Calculated properties

Formula	Space group	Case	Functional	Acoustic phonons' share of the electrons' resistance, to the nearest 5% [%]	Electrons' density-of-states mass on HSE06's bands [mₑ]
CsInO<sub>2</sub>	R-3m	carriers: electrons	PBEsol, with HSE06's band energies	0.0	0.30